Calculated properties

Task: estimate the GGA-PBEsol result for Cs2SnF6 (cesium hexafluorostannate) in P-3m1, #164.
Answer: average ε_∞ 2.322, isotropically averaged refractive index n(λ → ∞) 1.524 and optical birefringence (extraordinary minus ordinary) -0.023